First-principles data

| crystal | symmetry | system | method | result |
|---|---|---|---|---|
| LiNbS3 | No. 161 | (11-20) surface, 12.6 Å thick layer | DFT (PBE) | ionization potential 6.09 eV |
| alpha-HGaO2 | No. 62 | (010) surface, 6.0 Å thick layer | DFT (PBEsol) | distance between the film's outermost nuclei 5.012 Å; shortest distance between two atoms 1.019 Å |
| Mg2SnS3 | Immm | (010) surface, 5.5 Å film | r2SCAN meta-GGA | surface energy 0.16 J/m² |
| SnCd2Te3 | No. 139 | (100) surface, 8.8 Å thick layer | PET-OMat-S (machine-learned potential) | surface energy 0.15 J/m² |